Calculated properties

- bixbyite In2O3 in Ia-3, N on O's site next to Zn on In's site, charge +3, C1 symmetry, local vibrational mode: the highest of 3: RPBE at r2SCAN's lattice (remark: its lab check passed, but had no case like this) harmonic vibrational frequency 1071 cm⁻¹
- amorphous oxide of In and Ga in the atomic ratio 3:1, O atom (bonded to 2 In and 1 Ga; to 3 In and 1 Ga without the defect; 1.77 Å from the defect) at an O vacancy (charge +2; the missing O was bonded to 2 In and 1 Ga; nearest metals Ga at 2.0 Å, In at 2.5 Å, In at 3.0 Å, In at 3.2 Å and Ga at 3.4 Å): r²SCAN (remark: such values missed their lab check; a learned potential made the glass; includes a lasting rearrangement of the glass) NQCC C_Q for ¹⁷O 4.39 MHz, electric field gradient asymmetry parameter 0.79